Simulation summary

Formula & Space group & Functional & Result \\
\hline
Ba$_3$LaNb$_2$O$_9$ & P$\bar{3}$m1, #164 & r²SCAN & ρλ product along the least favorable axis 36.5 ×10⁻¹⁶ Ω m²; spin polarization of the current 17 % \\
Hf4AuInN2 & P-6m2 & r²SCAN & ρλ product along the least favorable axis 43.5 ×10⁻¹⁶ Ω m² \\
La$_6$GeP$_2$Se$_3$ & C2/m, #12 & r2SCAN+rVV10 & ρλ product along the least favorable axis 28.0 ×10⁻¹⁶ Ω m² \\
TiMnSn & P6$_3$/mmc, #194 & r²SCAN & ρλ product along the least favorable axis 17.6 ×10⁻¹⁶ Ω m²; spin polarization of the current 34 % \\
Rh2SnAs & P21/m & r²SCAN & ρλ product along the least favorable axis 56.8 ×10⁻¹⁶ Ω m² \\
Ti$_5$Nb$_5$Si$_6$ & Amm2, #38 & r²SCAN & ρλ product along the least favorable axis 41.7 ×10⁻¹⁶ Ω m² \\
WMo & P4/nmm, #129 & r²SCAN & ρλ product along the least favorable axis 8.74 ×10⁻¹⁶ Ω m² \\
ZrNiAl$_2$ & Pnma, #62 & r²SCAN & ρλ product along the least favorable axis 36.4 ×10⁻¹⁶ Ω m² \\
HfAg$_4$Zn$_5$ & P4/mmm, #123 & r²SCAN & ρλ product along the least favorable axis 16.4 ×10⁻¹⁶ Ω m² \\
ScNi$_8$In$_3$ & P3m1, #156 & r²SCAN & ρλ product along the least favorable axis 16.5 ×10⁻¹⁶ Ω m²; spin polarization of the current 39 % \\
Ti5RuIr4 & P4/mmm & r²SCAN & ρλ product along the least favorable axis 15.9 ×10⁻¹⁶ Ω m² \\
SrNi$_2$P & R$\bar{3}$m, #166 & r²SCAN & ρλ product along the least favorable axis 188 ×10⁻¹⁶ Ω m² \\